{"compound": "an adatom of Cs on free-standing monolayer 2H-WSe2", "method": "r²SCAN+rVV10", "remark": "depends on the cell's size; not checked against measurements", "binding energy of the free neutral atom to the sheet (positive if bound) [eV]": 1.58}
{"compound": "amorphous InGaZnO_x (In/Ga/Zn molar ratio 5/1/3)", "system": "O atom (bonded to 3 In and 1 Zn; 3.72 Å from the defect) at interstitial H (charge +1; as a hydroxyl; nearest metals Ga at 2.5 Å, In at 2.6 Å, In at 2.6 Å, In at 2.9 Å and In at 3.1 Å)", "method": "DFT (r2SCAN)", "remark": "not checked against measurements; a learned potential made the glass; without the cell's charged background, about 0.2 eV higher per unit of positive charge; with the core hole its sign may differ", "initial-state chemical shift of the O 1s binding energy from its mean in the defect-free film [eV]": 0.82, "initial-state O 1s core-level binding energy shift relative to the same atom in the defect-free structure [eV]": 0.14}